4H-SiC [P63mc], interstitial Fe, net spin 1 μB at charge -1 and 0 μB at charge -2 by HISS (remark: such barriers missed their lab check, and real ones can be far lower) => classical capture barrier from the configuration-coordinate curves (electron capture at charge -1) 0.03 eV, Marcus capture barrier (electron capture at charge -1) 0.03 eV
vacancy-compensated Ni-doped Pca2₁ ZrO2, Ni on 3.12% of cation sites and vacancies on 1.56% of O sites, stress-free, one quasi-random Zr31NiO63 cell, uniform polarization reversal with the polar and spacer layers swapping roles by r²SCAN+rVV10 (remark: this method missed its lab check; real films switch at far lower fields) => intrinsic coercive field from the path's steepest slope (forward) 9.7 MV/cm, intrinsic coercive field from the path's steepest slope (backward) 7.3 MV/cm
polar orthorhombic (Pca21) ZrO2 with Si on 3.12% of the cation sites and uncompensated vacancies on 3.12% of the O sites, stress-free, one quasi-random Zr31SiO62 cell, uniform polarization reversal through the tetragonal structure by r²SCAN+rVV10 => volume per cation site (at the transition state) 33.80 Å³, calculated band gap (at the transition state) 1.3 eV
HfO2 in the polar orthorhombic Pca2_1 phase, clamped to the polar phase's (101) plane at -3% biaxial strain, in its own lowest orientation by r²SCAN (remark: not checked against measurements) => energy relative to the polar Pca21 film 0.0 meV per formula unit